DFT results

- Ga7As3Sb4 in Cm, neutral Sb antisite on the Ga site (Sb_Ga) (site 4 of 7), 42-atom supercell: DFT (r2SCAN) (remark: doubtful) total magnetization of the cell 0.143 μ_B, largest on-site spin moment 0.027 μ_B
- thortveitite-type In2Ge2O7 in C2/m, Cu at the Ge position (Cu_Ge), 1 in every 6 substituted: DFT (r2SCAN) total magnetization of the cell 1 μ_B, largest on-site spin moment 0.385 μ_B
- cubic perovskite SrSiO3, Re at the Si position (Re_Si), 1 in every 8 substituted: AM05 total magnetization of the cell 3 μ_B, largest on-site spin moment 1.912 μ_B
- 6H-Ba4Ta2O9 in P63/m, Rb at the Ba position (Rb_Ba) (site 3 of 3), 1 in every 8 substituted: SOGGA11 total magnetization of the cell 1 μ_B, largest on-site spin moment 0.193 μ_B
- CaV2O6 in C2/m, In substituting for V, 1 in 6: AM05+U total magnetization of the cell 1.999 μ_B, largest on-site spin moment 0.701 μ_B
- BeBr2 in Ibam, Se at the Br position (Se_Br), Se doping level: 25%: r2SCAN+rVV10 total magnetization of the cell 1 μ_B, largest on-site spin moment 0.500 μ_B
- chalcopyrite CuAlS2, Se at the Al position (Se_Al), 1 in every 8 substituted: DFT-PBEsol (remark: doubtful) total magnetization of the cell 0.330 μ_B, largest on-site spin moment 0.067 μ_B
- Mg2Zn2Se3Te in Cm, neutral vacancy on the Mg sublattice (V_Mg) (site 1 of 2), 32-atom supercell: DFT-PBEsol (remark: doubtful: the moment doesn't fit the electron count, so bands are partly filled on this k-mesh) total magnetization of the cell 1.022 μ_B, largest on-site spin moment 0.224 μ_B
- LuF3 in Pm-3m, neutral vacancy on the Lu sublattice (V_Lu), 32-atom supercell: N12 total magnetization of the cell 3 μ_B, largest on-site spin moment 0.450 μ_B
- HZn2BO4 in P21, Si at the B position (Si_B), Si doping level: 12.5%: r2SCAN+D4 total magnetization of the cell 1 μ_B, largest on-site spin moment 0.110 μ_B
- RbKAuP in Ama2, Si at the P position (Si_P), 1 in every 8 substituted: DFT (r2SCAN) total magnetization of the cell 1 μ_B, largest on-site spin moment 0.214 μ_B
- Mg3Cd5S8 in R3m, neutral vacancy on the Mg sublattice (V_Mg) (site 2 of 3), 48-atom supercell: DFT-PBEsol (remark: doubtful: the moment doesn't fit the electron count, so bands are partly filled on this k-mesh) total magnetization of the cell 1.558 μ_B, largest on-site spin moment 0.221 μ_B
- Cd4AsSe2I in I-42m, neutral vacancy on the I sublattice (V_I), 32-atom supercell: hybrid DFT (HSE06) (remark: doubtful) total magnetization of the cell 0.250 μ_B, largest on-site spin moment 0.009 μ_B
- Hf3Sn2S3Se7 in P3m1, Cl at the S position (Cl_S) (site 2 of 3), 1 in every 9 substituted: rVV10 (remark: doubtful) total magnetization of the cell 0.422 μ_B, largest on-site spin moment 0.072 μ_B
- HfTi3Si2C6 in P3m1, neutral vacancy on the C sublattice (V_C) (site 4 of 6), 48-atom supercell: DFT (r2SCAN) (remark: doubtful) total magnetization of the cell 0.377 μ_B, largest on-site spin moment 0.117 μ_B
- BiFeO3 in R-3, Sn at the Bi position (Sn_Bi), 1 in every 8 substituted: vdW-DF-cx total magnetization of the cell 1 μ_B, largest on-site spin moment 3.740 μ_B